Computed values

3C-SiC [F-43m], Cl_C, 3C polytype, charge +2, spin 1/2, about Td symmetry, nucleus: Cl with 4 Si at 2.30 to 2.31 Å, part of the defect, 2.3 Å from the atom with the most spin | DFT-HSE06 (remark: the cell is far too small for this state) | quadrupole coupling eQVzz/h of ³⁵Cl: 0.00 MHz | net spin on the atom (in its Voronoi cell): 0.011 electrons | net s spin on the atom (in its PAW sphere): 0.010 electrons | net p spin on the atom (in its PAW sphere): -0.002 electrons
Si-I, Pt_i, charge state q = 0 | DFT-PBEsol (remark: from a small supercell, whose images affect the defect strongly; rough, as an atom is too loosely held to be harmonic; rough, as it relaxed to another structure than r2SCAN's; that move may be an artifact of one k-point; rough, as its distortion may be an artifact of one k-point) | stretching force constant between Pt and Si (the nearest Si): 6.9 eV/Å² | stretching force constant between Pt and Si (the 2nd to 3rd nearest Si): 6.2 eV/Å² | stretching force constant between Pt and Si (the 4th to 6th nearest Si): 5.3 eV/Å² | stretching force constant between Pt and Si (the 7th nearest Si): 0.1 eV/Å²
the gas-phase reaction HfCp2Cl2 + SiH3OH → Hf(OSiH3)CpCl2 + CpH, second reactant: a molecular model of a lone silanol, in its smallest model; surface modeled: silica | transition-state theory with Eckart tunneling on ωB97M-V//ωB97X-D3(BJ) (remark: not checked against measurements; part of the path wasn't followed, so the barrier may be higher) | log10 of the reaction probability per collision (100 °C, high-pressure limit): -14.2 | log10 of the reaction probability per collision (200 °C, high-pressure limit): -12.5 | log10 of the reaction probability per collision (300 °C, high-pressure limit): -11.4 | log10 of the reaction probability per collision (400 °C, high-pressure limit): -10.5
amorphous InGaZnO4 cooled from the melt at 3 K/ps, O atom (bonded to 3 In and 1 Ga; 3.05 Å from the defect) at an O vacancy (charge 0; the missing O was bonded to 1 In, 1 Ga and 2 Zn; nearest metals Zn at 1.7 Å, Ga at 1.8 Å, Zn at 2.3 Å, In at 2.4 Å and Zn at 2.9 Å) | DFT-r2SCAN (remark: not checked against measurements; a learned potential made the glass; with the core hole its sign may differ) | initial-state O 1s binding-energy shift (relative to its element's mean in the defect-free film): 0.15 eV | initial-state O 1s binding-energy shift (relative to the same atom without the defect): -0.06 eV
hydroxylated (0001) surface of α-Al2O3 at a bridging OH coverage of 15.3 nm⁻², band of the bend of OH bonded to two Al (the highest in wavenumber of 3 such; 5 modes per cell) at the reacting site before the step O-H* + MoF6 → O-MoF5* + HF, cell covering 1.4 square nanometres | rev-vdW-DF2 (remark: not checked against measurements) | infrared intensity (per cell, field normal to the surface): 31 km/mol
gaseous ZrEtCl, name: chloro(ethyl)zirconium | ωB97X-D3(BJ) (remark: a ground state's spin is unsure) | zero-point energy: 1.734 eV
OH-terminated amorphous SiO2 (4.1 OH nm⁻²), RuO4 adsorbed on a full inhibitor layer of HCOOH (bound by HCOOH + OH* → CHO2* + H2O; 4.1 per nm²), cell footprint 1.45 nm² | rev-vdW-DF2//r²SCAN+rVV10 (remark: not checked against measurements; one patch of a glass that a learned potential made; the slab has a lower form) | molecular adsorption energy (negative if bound): -0.49 eV
amorphous indium gallium oxide with an atomic In:Ga ratio of 3:1, O atom (bonded to 3 In and 1 Ga at 2.06 to 2.22 Å), pristine, quenched model 2 | r²SCAN with semicore states (remark: such values missed their lab check; a learned potential made the glass) | quadrupole coupling C_Q of ¹⁷O: -2.78 MHz
aqueous cleavage of the Si-O bond of Si(CH3)3-OSi(OH)3 (a cluster model of a silylated oxide or low-k film) by F⁻ with NH4⁺, 1 M pre-complexed etchant, +3 explicit H2O, associative route | PBE0-D3(BJ)/SMD//B3LYP-D4 (remark: this method missed its lab check) | Gibbs energy of the reactant complex relative to the separated reactants (25 °C): 7.2 kJ/mol | Gibbs energy of the first transition state relative to the separated reactants (Si-F forms, 25 °C): 84.2 kJ/mol | Gibbs energy of the intermediate relative to the separated reactants (adduct, 25 °C): 81.6 kJ/mol | Gibbs energy of the second transition state relative to the separated reactants (Si-O breaks, 25 °C): 90.5 kJ/mol | Gibbs energy of the product complex relative to the separated reactants (25 °C): 36.7 kJ/mol
a free-standing (111) film of 4 cation layers cut from cubic P-43m HfO2, bare, held to its symmetry | PBEsol on r²SCAN+rVV10 geometries (remark: not checked against measurements) | energy of the crystal that it was cut from relative to the bulk monoclinic (P21/c) phase: 155.8 meV per cation
NH3 adsorbed on Co/Si-terminated CoSi(100) | RPBE//rev-vdW-DF2 (remark: the same calculation in rev-vdW-DF2 missed its lab check on binding energies) | harmonic free energy of adsorption at 10 Pa (200 °C): 0.41 eV | harmonic free energy of adsorption at 10 Pa (300 °C): 0.63 eV | harmonic free energy of adsorption at 10 Pa (400 °C): 0.86 eV
Y3Al5O12 garnet, Zr_Y | r²SCAN with HSE06 band edges (remark: less sure for a partly filled d or f shell; a charge may not be stable; the carriers may be the host's own; the host's gap may be too narrow; this method missed its lab check) | transition level above valence band (0/-1): 6.16 eV | transition level below conduction band (0/-1): 0.10 eV